Simulation summary

r2SCAN run on Sr3Ru2O7 [Cmc21], (100) surface finished: adsorption energy of the undissociated H2 molecule with the r²SCAN meta-GGA = -0.10 eV
r2SCAN run on Ti3Ge [I-4, No. 82], (110) surface plane finished: adsorption energy of the undissociated H2 molecule with the r²SCAN meta-GGA = -0.34 eV
r2SCAN run on BiGaTeO6 [P-31c, No. 163], (0001) surface plane finished: adsorption energy of the undissociated H2 molecule with the r²SCAN meta-GGA = -0.08 eV
r2SCAN run on BiSc2O2 [I4/mmm, No. 139], (001) surface plane finished: adsorption energy of the undissociated H2 molecule with the r²SCAN meta-GGA = -0.09 eV
r2SCAN run on Y2(SeO4)3 (yttrium(III) selenate) [Pbcn, No. 60], (100) surface plane finished: adsorption energy of the undissociated H2 molecule with the r²SCAN meta-GGA = -0.18 eV
r2SCAN run on ordered Hg0.5Zn0.5S [R3m, No. 160], (11-20) surface plane finished: adsorption energy of the undissociated H2 molecule with the r²SCAN meta-GGA = -0.06 eV
r2SCAN run on CaNd5In3 [P-62m], (10-10) surface finished: adsorption energy of the undissociated H2 molecule with the r²SCAN meta-GGA = -0.19 eV
r2SCAN run on ordered V5Ge1.5Si1.5 [Fmm2, No. 42], (001) surface plane finished: adsorption energy of the undissociated H2 molecule with the r²SCAN meta-GGA = -0.48 eV
r2SCAN run on Y3BCl3 [I4132, No. 214], (110) surface plane finished: adsorption energy of the undissociated H2 molecule with the r²SCAN meta-GGA = -0.23 eV
r2SCAN run on Cu2ZnSiTe2Se2 [C2, No. 5], (20-1) surface plane finished: adsorption energy of the undissociated H2 molecule with the r²SCAN meta-GGA = -0.25 eV
r2SCAN run on Pr3BiO6 [R-3, No. 148], (21-31) surface plane finished: adsorption energy of the undissociated H2 molecule with the r²SCAN meta-GGA = -0.18 eV
r2SCAN run on NbMnSi [P-62m, No. 189], (11-21) surface plane finished: adsorption energy of the undissociated H2 molecule with the r²SCAN meta-GGA = -0.62 eV